Calculations on the (10-10) surface of LaPt2In in P63/mmc (ending in half a plane of In over LaPt2) with r2SCAN meta-GGA yield a surface formation energy of 1.17 J/m².